- rhombohedral barium titanate [#160], Mo_Ti defect: DD-RSH-CAM (remark: this charge state isn't settled) nearest-neighbor Mo-O distance (charge state -4) 2.09 Å, displacement of Mo from the lattice site in charge state -4 0.18 Å